Computed values

CdMgSSe (space group No. 25) by HSE06 → theoretical band gap 2.51 eV
Co2Pt3Ni2 (space group I4mm) by r2SCAN-L → theoretical band gap 0.00 eV